Task: estimate the DFT (r2SCAN) result for a (112)-oriented surface of RhRuGe3 (#116).
Answer: surface energy per unit area 0.93 J m-2

Q: What does r2SCAN+rVV10 give for Sc3YC3 (#198)?
A: The ΔHf is -0.57 eV per atom.

Q: What does r2SCAN+rVV10 give for AgMgGaTe3 (Cm)?
A: The V/N is 31.3 Å³/atom.

Q: What does DFT (r2SCAN) give for Mo2Mn3CoN6 (#160)?
A: The ΔHf is -0.50 eV per atom.

Q: What does DFT (PBEsol) give for the (010) surface of Li3VO4 (Pmn21)?
A: The surface energy per unit area is 0.45 J m-2.

Task: estimate the DFT (r2SCAN) result for a (11-20)-oriented surface of AlTa2ScB4 (#194).
Answer: E_vac − EF 3.94 eV

Task: estimate the r2SCAN+rVV10 result for GaAc2N3 (#62).
Answer: ΔHf -1.18 eV per atom

Q: What does DFT (r2SCAN) give for Th7Zr3O20 (P-1)?
A: The V/N is 14.0 Å³/atom.

Task: estimate the hybrid DFT (HSE06) result for ordered Li2Cd0.5Zn0.5In2Se2S3 (#5).
Answer: computed bandgap energy 2.82 eV

Task: estimate the r2SCAN+rVV10 result for RhAsSe (#198).
Answer: V/N 17.5 Å³/atom

Task: estimate the r2SCAN+rVV10 result for a (01-12)-oriented surface of In2HgS4 (#160) (remark: may be polar).
Answer: surface energy per unit area 0.47 J m-2

Q: What does r2SCAN+rVV10 give for a (101)-oriented surface of SnBeCu2Te4 (#82)?
A: The surface energy per unit area is 0.55 J m-2.